First-principles data

* Ge(110) with a full top-site H termination (one H per top Ge atom) after adsorbing 4.4 HCl per nm², removal of one surface atom as GeHCl2(g), A = 1.36 nm² per surface cell: RPBE//r²SCAN+rVV10 (remark: not checked against measurements; a rebuilt layer, which a real surface needn't reach; an upper bound) ΔE$_{removal}$ at the most favorable site found, with any ligands drawn from the surface 1.76 eV